DFT results

With DFT (LDA), we obtain for platinum replacing vanadium (Pt_V) in A15 V3Pd (1-in-24 replacement) an average DOS within approximately ±0.4 eV of the Fermi level of 1.283 states/eV per atom.
Calculations on the (001) surface of Sr2Pd intermetallic (Pnma, No. 62) (t_film = 4.8 Å) with DFT (LDA) (remark: doubtful: it includes the strain energy of another functional's geometry) yield a γ_surf of 0.6 J/m².
With SevenNet-0 (machine-learned potential), we obtain for cobalt replacing iron (CoFe) in MnFe2Ga3 intermetallic (Cmmm, No. 65) (1-in-12 replacement) a ΔE_sub of -0.1 eV.
Calculations on NaIrS2 (sodium iridium sulfide) (P-3m1, No. 164) with PET-OMat-S+D3(BJ) (machine-learned potential) yield an enthalpy of formation of -0.8 eV atom⁻¹.
Calculations on a neutral lithium interstitial defect (Li_i) in Hg2TeBr3 (P21/c, No. 14) (24 atoms per supercell, pure elements as reference) with HSE06+D3(BJ) (remark: doubtful: it includes the strain energy of another functional's geometry) yield a formation energy of -1.6 eV.
Calculations on Ca2Sr6NiPd (Amm2) with MACE-MPA-0 (machine-learned potential) yield a volume of 43 Å³/atom.
Calculations on the (110) surface of BaZnIn4 intermetallic (Cmcm, No. 63) (t_film = 9.0 Å) with DFT-r2SCAN yield a work function Φ of 3.2 eV.
With DFT-PBEsol, we obtain for the (110) surface of Li2ZnGeO4 (Pmn21) (8.2 Å film) a γ_surf of 0.7 J/m².
Calculations on a neutral oxygen self-interstitial (O_i) in Ba2LaTaO6 (barium lanthanum tantalum oxide) (R-3, No. 148) (cell size N_atoms = 30) with GW (G0W0@PBE) yield a computed largest spacing between adjacent energy levels near the Fermi level of 4.873 eV and a computed gap between the highest occupied and lowest unoccupied levels of 4.873 eV.
Calculations on the neutral germanium vacancy (VGe) (site 2 of 7) in Sn5Si2Ge7 (R3m, No. 160) (cell size N_atoms = 42) with DFT-r2SCAN (remark: doubtful: a label or description may not fit the structure that was computed) yield an average DOS within approximately ±0.4 eV of the Fermi level of 0.186 states/eV per atom.
With M06-2X, we obtain for Pd substituting for S (site 8 of 8) in AsS2 (P21) (1 in 16) a computed largest spacing between adjacent energy levels near the Fermi level of 3.775 eV and a computed gap between the highest occupied and lowest unoccupied levels of 3.775 eV.
Calculations on Pt12HfIn7 intermetallic (P3m1, No. 156) (far configuration) with DFT-HSE06 (remark: doubtful: it includes the strain energy of another functional's geometry) yield a pair association energy (negative favors association) of -0.503 eV.
With LC-ωPBE, we obtain for neutral antisite sulfur on the palladium sublattice (SPd) in PdSnS (palladium tin sulfide) (Pca21, No. 29) (cell size N_atoms = 24) a computed largest spacing between adjacent energy levels near the Fermi level of 4.127 eV and a computed gap between the highest occupied and lowest unoccupied levels of 4.127 eV.
With DFT-PBEsol, we obtain for the (001) surface of TbNiAl2 (Cmcm) (6.8 Å film) a net spin moment of 1.5 Bohr magnetons per atom.
Calculations on Sc8TeSe7 (C2/m, No. 12) with PET-MAD-S 1.6 (machine-learned potential) yield a bulk elastic modulus of 86 GPa.
With r²SCAN+rVV10, we obtain for chlorine replacing arsenic (ClAs) in chalcopyrite ZnGeAs2 (1-in-16 replacement) a net magnetic moment of the simulation cell (spin only) of 1.926 μ_B and a maximum local spin moment of 0.244 μ_B.